Computed values

Task: estimate the optB86b-vdW result for Sn$_{3}$ICl$_{5}$ (Amm2).
Answer: heat of formation -1.08 eV per atom

Task: estimate the r2SCAN+rVV10 result for BaSr4O5 (I4/mmm).
Answer: heat of formation -2.97 eV per atom

Task: estimate the PBE result for AgMnSbO$_{6}$ (P312).
Answer: heat of formation -0.99 eV per atom

Task: estimate the r²SCAN result for Li3Ga2H8(BH4) (P2/c).
Answer: heat of formation -0.22 eV per atom

Task: estimate the r²SCAN result for Li2CePt2As2 (R-3m).
Answer: heat of formation -1.02 eV per atom

Task: estimate the r2SCAN+U result for Co$_{3}$BO$_{6}$ (P2$_{1}$).
Answer: heat of formation -1.53 eV per atom

Task: estimate the HSE06 result for Tl$_{2}$WO$_{4}$ (I4/mmm).
Answer: heat of formation -1.48 eV per atom
Experimentally, Tl2WO4 (phase not stated) has a formation enthalpy of -1159 kJ/mol (298 K).

Q: What does r2SCANh give for LuHfSbO$_{6}$ (P2/c)?
A: The heat of formation is -3.01 eV per atom.

Task: estimate the r²SCAN result for RbBi2F7 (R-3m).
Answer: heat of formation -2.67 eV per atom

Q: What does r²SCAN give for TlLaOSe (R-3m)?
A: The heat of formation is -2.28 eV per atom.

Q: What does r2SCAN+rVV10 give for Ac$_{2}$MgZn$_{3}$Ge$_{4}$ (P$\bar{4}$m2)?
A: The heat of formation is -0.53 eV per atom.

Q: What does PBE give for Ta$_{3}$SiB$_{5}$ (Cmcm)?
A: The heat of formation is -0.61 eV per atom.

Q: What does r²SCAN give for Tl$_{3}$AlF$_{6}$ (I4/mmm)?
A: The heat of formation is -2.67 eV per atom.

Q: What does r²SCAN give for Li$_{2}$MgTiO$_{4}$ (P4/nmm)?
A: The heat of formation is -2.87 eV per atom.

Q: What does r²SCAN give for Lu(OH)F$_{2}$ (Pnma)?
A: The heat of formation is -3.24 eV per atom.

Task: estimate the PBE result for Mg$_{2}$Co$_{3}$Cu (P6$_{3}$/mmc).
Answer: heat of formation -0.01 eV per atom

Q: What does r²SCAN give for Sc$_{2}$MgAs$_{2}$ (P4/mbm)?
A: The heat of formation is -1.14 eV per atom.

Task: estimate the r2SCAN+rVV10 result for CuInTe2 (I-42d).
Answer: heat of formation -0.33 eV per atom
Experiment gives it a formation enthalpy of -107.1 kJ/mol.

Task: estimate the r²SCAN result for Nb2VCo (P-6m2).
Answer: heat of formation -0.01 eV per atom

Task: estimate the r²SCAN result for Ca3Cu2Al7 (R-3m).
Answer: heat of formation -0.36 eV per atom

Task: estimate the r²SCAN result for K$_{5}$CuO$_{2}$I$_{2}$ (Pbam).
Answer: heat of formation -1.41 eV per atom

Task: estimate the r²SCAN result for Cu$_{2}$MnFeS$_{4}$ (I$\bar{4}$2m).
Answer: heat of formation -0.60 eV per atom

Q: What does PBE give for Li$_{3}$Y$_{2}$Sb$_{3}$ (R$\bar{3}$m)?
A: The heat of formation is -0.93 eV per atom.

Q: What does PBE give for NiRhF$_{6}$ (R$\bar{3}$)?
A: The heat of formation is -1.60 eV per atom.